Calculations on B2As in C2/m, no. 12 with HSE yield a computed band gap of 2.35 eV. Calculations on CsCu3Se2 in P-3m1, no. 164 with HSE yield a computed band gap of 2.51 eV. Calculations on K2NaGaAs2 in Ibam, no. 72 with HSE yield a computed band gap of 1.61 eV. With HSE, we obtain for Cs2TcI5 in P4/mmm, no. 123 a computed band gap of 1.34 eV. Calculations on Pd2IBrCl2 in P1 with HSE yield a computed band gap of 1.41 eV. Calculations on HgSe in P42/n with HSE yield a computed band gap of 1.95 eV. Measurements on HgSe (F-43m) find a band gap of 0.0 eV (zero-gap material). With GW (G0W0@r2SCAN), we obtain for Er2Si2O7 in C2/m (remark: 4f levels left out) a computed band gap of 7.72 eV. Calculations on Rb3YF6 in I4/m, no. 87 with HSE yield a computed band gap of 8.11 eV. Calculations on MnTcO3 in R-3, no. 148 with r²SCAN yield a computed band gap of 1.27 eV. With HSE, we obtain for Li2SnSe3 in Cc a computed band gap of 2.20 eV. With r2SCAN+rVV10, we obtain for CsScBr3 in P63/mmc a computed band gap of 0.20 eV. Calculations on Bi2Ni5O12 in C2/m, no. 12 with HSE yield a computed band gap of 1.51 eV. With HSE, we obtain for sodium tetrafluoroscandate (NaScF4) in I41/amd, no. 141 a computed band gap of 7.98 eV. With HSE, we obtain for ZnBe3O4 in Pmn21, no. 31 a computed band gap of 6.38 eV. Calculations on Th2Mn3Fe in C2 with r²SCAN yield a computed band gap of 0.00 eV. Calculations on TlSbO3 in I213, no. 199 with G0W0 with spin-orbit coupling yield a computed band gap of 4.03 eV. Calculations on LiBaAs in P-6m2, no. 187 with HSE yield a computed band gap of 1.22 eV. With r2SCAN+U, we obtain for LiCuNiF6 in P42nm, no. 102 a computed band gap of 1.29 eV. With r2SCAN+U, we obtain for CrWCl6 in R-3, no. 148 a computed band gap of 1.28 eV. Calculations on K3SrTlSn3 in P-1, no. 2 with HSE yield a computed band gap of 0.72 eV. With r²SCAN, we obtain for Pt3Bi2Se2 in I213 a computed band gap of 0.00 eV. Calculations on CsKAgSb in Ama2, no. 40 with HSE yield a computed band gap of 1.84 eV. With r²SCAN, we obtain for ordered MnGa0.5Al0.5 in P4/mmm, no. 123 a computed band gap of 0.00 eV. Calculations on HfZrO2S2 in P21 with HSE yield a computed band gap of 3.62 eV.